r²SCAN+rVV10 gives As10Te3 (space group R-3m) an E$_{form}$ of 0.04 eV/atom.